DFT results

Na2Sn(OH)6 [R-3] was studied in r2SCAN+rVV10, where its mean electron mass equals 0.45 m_e. Within r2SCAN, Rb3Ga2F9 [P63/mmc] is found to have a mean electron mass of 0.60 m_e. LiTlPu2S4 [Cmcm] was studied in r2SCAN, where its mean electron mass equals 5.40 m_e. Within r2SCAN, Eu6NpO12 [R-3] is found to have a mean electron mass of 20.00 m_e. Within r2SCAN+rVV10, C24H22Cl2CoN6O2 [P-1] is found to have a mean electron mass of 40.00 m_e. KSnMoF6 [P3] was studied in r2SCAN+U, where its mean electron mass equals 1.00 m_e. Na4CuAuAs2 [C2/m] was studied in r2SCAN, where its mean electron mass equals 0.25 m_e. RbBeAs [C2/m] was studied in r2SCAN+rVV10, where its mean electron mass equals 0.63 m_e. AlVO3 [P1] was studied in r2SCAN+U, where its mean electron mass equals 3.00 m_e. Ti2IBr3 [Pmn2_1] was studied in r2SCAN+U+rVV10, where its mean electron mass equals 4.40 m_e. Within r2SCAN, Ca2LaRuO6 [Pc] is found to have a mean electron mass of 8.50 m_e. Sc2Se3 [Immm] was studied in r2SCAN, where its mean electron mass equals 0.49 m_e. Sb(SO4)F3 [P2_12_12_1] was studied in r2SCAN+rVV10, where its mean electron mass equals 0.71 m_e. Within r2SCAN, Bi3InTa4O16 [P1] is found to have a mean electron mass of 2.10 m_e. EuInBr3 [Cmcm] was studied in r2SCAN+rVV10, where its mean electron mass equals 0.47 m_e. Within r2SCAN+U, Ca3Ge3Mo2O12 [Ia-3d] is found to have a mean electron mass of 0.49 m_e. Within r2SCAN, CuSbS2 [Cc] is found to have a mean electron mass of 0.83 m_e. CsCdBrCl2 [P4/mmm] was studied in r2SCAN+rVV10, where its mean electron mass equals 0.25 m_e. C12H10O4PbS2 [C2/c] was studied in r2SCAN+rVV10, where its mean electron mass equals 3.80 m_e. Within r2SCAN+U, ZnFeCrO4 [Imma] is found to have a mean electron mass of 2.50 m_e. SrSiS3 [P2_1/c] was studied in r2SCAN+rVV10, where its mean electron mass equals 2.10 m_e. Within r2SCAN, Ba4GaON3 [Pbca] is found to have a mean electron mass of 0.89 m_e. Within r2SCAN, Na3Sc3SnO8 [R-3m] is found to have a mean electron mass of 0.55 m_e. Tl3Tm3US8 [R-3m] was studied in r2SCAN+rVV10, where its mean electron mass equals 3.80 m_e. Within r2SCAN+rVV10, TlGeClF2 [P2_1/m] is found to have a mean electron mass of 1.10 m_e. CsRb2PtO4 [Immm] was studied in r2SCAN, where its mean electron mass equals 23.00 m_e. Within r2SCAN, Li4TiIrO6 [C2] is found to have a mean electron mass of 5.80 m_e. Within r2SCAN+rVV10, NaAgCdSe2 [P3m1] is found to have a mean electron mass of 0.12 m_e. NaMgIrH6 [P-43m] was studied in r2SCAN, where its mean electron mass equals 0.53 m_e. Within r2SCAN+rVV10, PuHBr2 [R3m] is found to have a mean electron mass of 39.00 m_e. Tl3Mn2GeCl9 [P-3m1] was studied in r2SCAN+U+rVV10, where its mean electron mass equals 0.48 m_e. Within r2SCAN+U, LiVF4 [P2/c] is found to have a mean electron mass of 12.00 m_e.